* Y4SeS3Te2 (C2): TASK orientationally averaged effective hole mass (harmonic average) 0.508 m_0
* Al5GaN5P (R3): DFT-LDA orientationally averaged effective hole mass (harmonic average) 0.792 m_0
* MgCd5S4Te2 (Pmm2): TASK orientationally averaged effective hole mass (harmonic average) 0.554 m_0
* ScLa3S6 (P3m1): r2SCAN+SOC orientationally averaged effective hole mass (harmonic average) 0.621 m_0
* La2SeS3 (Imm2): MN12-L orientationally averaged effective hole mass (harmonic average) 0.737 m_0
* AuAgBa2O4 (C2/m): OFR2 orientationally averaged effective hole mass (harmonic average) 1.357 m_0
* Zn5Ca3S7Se (P3m1): r2SCAN meta-GGA orientationally averaged effective hole mass (harmonic average) 0.506 m_0
* KNa2H2F (Amm2): HSE06 hybrid DFT orientationally averaged effective hole mass (harmonic average) 1.623 m_0
* Tl2SnSe2O8 (R-3m): r2SCAN meta-GGA (remark: doubtful: two programs disagree under PBEsol) orientationally averaged effective hole mass (harmonic average) 2.282 m_0
* ZnCdTi4O10 (Amm2): SG4 orientationally averaged effective hole mass (harmonic average) 1.931 m_0
* RbTaOBr4 (C2): rSCAN (remark: doubtful) orientationally averaged effective hole mass (harmonic average) 1.624 m_0
* In4CdP4Se (R3m): DFT (PBEsol) orientationally averaged effective hole mass (harmonic average) 0.118 m_0, arithmetic mean of the Voigt and Reuss shear moduli 28.13 GPa, Hill Young's modulus E_H 73.53 GPa, elastic constant C11 107.7 GPa, elastic constant C12 43.87 GPa
* Hf2Nb5VS12 (P1): DFT (PBEsol) (remark: doubtful) orientationally averaged effective hole mass (harmonic average) 2.068 m_0
* CuLi5O4 (C2/m): DFT (PBEsol) (remark: doubtful) orientationally averaged effective hole mass (harmonic average) 3.134 m_0
* AgRhSnS4 (Imma): TASK orientationally averaged effective hole mass (harmonic average) 0.780 m_0
* NiCdC2O6 (R-3): vdW-DF-cx orientationally averaged effective hole mass (harmonic average) 2.119 m_0, highest spin moment of any atom 1.586 μ_B